According to PBEsol, MgCdHgMnO<sub>4</sub> [Cm] (lattice fixed to that of MgCdHgZnO<sub>4</sub>) has a magnetic moment of 0.54 μB/atom.

At the r2SCAN level, epsilon-Ag3Sn [Pmmn] shows a D<sub>calc</sub> of 9.753 g cm⁻³, an average nearest-neighbour interatomic distance of 2.955 angstrom, a minimum first-shell distance around Ag of 2.948 angstrom and a longest center-to-vertex distance in the Ag coordination polyhedron of 3.047 angstrom. In the lab, Ag3Sn (Pmmn) shows a density of 9.93 g/cm³ (Cu3Ti type (oP8)).

According to PBEsol, intermetallic Ni<sub>3</sub>Sn<sub>2</sub>Pb [R32] has a calculated band-gap energy of 0.00 eV.

According to PBEsol, Mg2LuAg [F-43m] has a DOS within ~0.2 eV of E<sub>F</sub> of 0.595 states/eV per atom, a Fermi-surface average of v<sub>F</sub> of 4.918 10⁵ m/s, a Hill shear modulus of 25.82 GPa, a Hill-averaged Young's modulus of 67.56 GPa, a C<sub>11</sub> of 73.33 GPa and a C<sub>12</sub> of 51.46 GPa.

According to HSE06, intermetallic ZrTiZn<sub>4</sub> [F-43m] (+2.25% (001) biaxial strain) has a DOS within ~0.2 eV of E<sub>F</sub> of 0.291 states/eV per atom, a spin polarization near the Fermi level of -0.63 %, a maximum spin magnetic moment on a single atom of 1.620 μ_B, a ΔE vs. the undeformed cell of 10.42 meV atom⁻¹ and an average in-plane stress (tensile positive) of 4.369 GPa.

According to r2SCAN, intermetallic HfTiAu<sub>2</sub> [P4mm] (-1.5% (001) biaxial strain) has a lowest ω<sub>opt</sub>(Γ) (< 0 if imaginary) of 99.35 1/cm.

At the PET-MAD-S 1.6 (machine-learned potential) level, lead tin telluride (Pb<sub>5</sub>SnTe<sub>6</sub>) [C2/m] (+0.75% (100) biaxial strain) shows a mean atomic volume of 34.9 Å³ per atom.

At the PBEsol level, strontium palladium phosphide (SrPd<sub>2</sub>P<sub>2</sub>) [P4/mmm] (remark: without LO-TO splitting) shows a highest-frequency Γ mode without LO–TO splitting of 313 1/cm.

At the rVV10 level, GeAsSe [Pnna] (+1.5% (001) biaxial strain) shows a calculated E<sub>g</sub> (direct) of 0.909 eV.

At the LC-ωPBE level, rubidium vanadium fluoride (Rb<sub>2</sub>VF<sub>4</sub>) [I4/mmm] (-0.5% (001) biaxial strain) shows a mean atomic volume of 17.4 Å³ per atom.

At the mTASK level, Rb2Pt3Te4 [Fmmm] shows a hole effective mass m<sub>h</sub>* harmonically averaged over directions of 0.508 mₑ.

At the r2SCAN level, beryllium cadmium sulfide (BeCd<sub>3</sub>S<sub>4</sub>) [I-42m] shows a ΔH<sub>f</sub> of -0.90 eV per atom.